PBEsol ΔSCF on r2SCAN+rVV10 geometries gives a surface Cu atom (bonded to H and 9 Cu, and to Si of the adsorbate; 0.1 Å above the adsorbate-free surface's top heavy atom) beside the adsorbed product of the step SiH3(NiPr2) → SiH3* + NiPr2* on bare Cu(111) slab (coverage 1.14 per nm²) (remark: its lab check passed, but had no case like this; the product may have lower forms) a Cu 2p3/2 core-level binding energy relative to EF (calibrated against one experimental peak) of 932.98 eV and a Cu 2p3/2 CLS relative to the substrate component of 0.17 eV.